Simulation summary

Pca2₁ HfO₂ with 12.5% Ti on the cation sites, (001) thin film, in-plane biaxial strain +2%, one Hf₂₈Ti₄O₆₄ quasirandom supercell, homogeneous ferroelectric switching with the path passing through the tetragonal polymorph by r²SCAN+rVV10 (remark: not checked against measurements; the tetragonal structure is distorted) -> energy of the reversed state relative to the start, with the dopants left in place 5.3 meV per formula unit, spontaneous polarization (half the charge switched along c) 40.5 μC/cm²
non-centrosymmetric orthorhombic Pca21 Hf₀.₅Zr₀.₅O₂ with Se on 6.25% of the anion positions, zero external stress, single Hf₁₆Zr₁₆O₆₀Se₄ SQS cell, concerted ferroelectric switching via tetragonal geometry by r2SCAN meta-GGA (remark: not checked against measurements; the tetragonal structure is no minimum here, so the path may pass by others) -> energy of the reversed state relative to the start, with the dopants left in place 6.9 meV per formula unit, spontaneous polarization (half the charge switched along c) 62.7 μC/cm²
Pca2₁ HfO₂ with 6.25% Ce on the cation sites, Hf₃₀Ce₂O₆₄ SQS (one configuration), (001) film strained biaxially by +3%, collective polarization reversal with role reversal of polar and spacer layers by r²SCAN+rVV10 (remark: not checked against measurements) -> energy of the reversed state relative to the start, with the dopants left in place 0.0 meV per formula unit, spontaneous polarization (half the charge switched along c) 39.3 μC/cm²
Sc/Mo co-substituted Pca2₁ HfO₂ (Sc on 6.25% of cation sites, Mo on 3.12% of cation sites), fully relaxed at zero stress, one Hf₂₉Sc₂MoO₆₄ special quasirandom structure, uniform switching path that exchanges the polar and spacer layers by r²SCAN+rVV10 (remark: not checked against measurements) -> energy of the reversed state relative to the start, with the dopants left in place 1.8 meV per formula unit, spontaneous polarization (half the charge switched along c) 53.9 μC/cm²
polar orthorhombic (Pca21) Hf0.5Zr0.5O2 with Al on 3.12% of the cation sites, Gd on 3.12% of the cation sites and compensating vacancies on 1.56% of the O sites, stress-free, one quasi-random Hf15Zr15AlGdO63 cell, uniform polarization reversal with the polar and spacer layers swapping roles by r²SCAN+rVV10 (remark: not checked against measurements) -> energy of the reversed state relative to the start, with the dopants left in place 22.2 meV per formula unit, spontaneous polarization (half the charge switched along c) 46.7 μC/cm²
polar orthorhombic ZrO₂ doped with 6.25% La (cation-site basis) with both compensating (1.56%) and uncompensated (3.12%) vacancies on the O sites, fully relaxed at zero stress, one Zr₃₀La₂O₆₁ special quasirandom structure, uniform switching path that exchanges the polar and spacer layers by r²SCAN+rVV10 (remark: not checked against measurements; an electronic state is unsure) -> energy of the reversed state relative to the start, with the dopants left in place 27.0 meV per formula unit
polar o-Hf₀.₅Zr₀.₅O₂ with 3.12% of the cations replaced by Ba and 1.56% of the O sites left vacant as compensation, (001) thin film, in-plane biaxial strain +1%, one Zr₁₆Hf₁₅BaO₆₃ quasirandom supercell, homogeneous ferroelectric switching with the path passing through the tetragonal polymorph by DFT (PBEsol) (remark: not checked against measurements; the tetragonal structure is distorted) -> energy of the reversed state relative to the start, with the dopants left in place 40.4 meV per formula unit, spontaneous polarization (half the charge switched along c) 45.3 μC/cm²
polar orthorhombic (Pca21) Hf₀.₅Zr₀.₅O₂ with La on 3.12% of the cation sites and H on 1.56% of the anion sites, fully relaxed at zero stress, one Zr₁₆Hf₁₅LaO₆₃H special quasirandom structure, uniform switching path that exchanges the polar and spacer layers by DFT-LDA (remark: not checked against measurements) -> energy of the reversed state relative to the start, with the dopants left in place 15.1 meV per formula unit, spontaneous polarization (half the charge switched along c) 54.6 μC/cm²
polar o-ZrO₂ with 6.25% of the cations replaced by In and 1.56% of the O sites left vacant as compensation, Zr₃₀In₂O₆₃ SQS (one configuration), (001) film strained biaxially by +2%, collective polarization reversal with role reversal of polar and spacer layers by r2SCAN meta-GGA (remark: not checked against measurements) -> energy of the reversed state relative to the start, with the dopants left in place 4.6 meV per formula unit, spontaneous polarization (half the charge switched along c) 39.9 μC/cm²
polar orthorhombic (Pca21) Hf0.5Zr0.5O2 with Zn on 3.12% of the cation sites and compensating vacancies on 1.56% of the O sites, (111) film at +2% biaxial strain, one quasi-random Zr16Hf15ZnO63 cell, uniform polarization reversal with the polar and spacer layers swapping roles by r²SCAN+rVV10 (remark: not checked against measurements) -> energy of the reversed state relative to the start, with the dopants left in place 10.5 meV per formula unit, spontaneous polarization (half the charge switched along c) 44.8 μC/cm², spontaneous polarization (normal to the film) 25.5 μC/cm²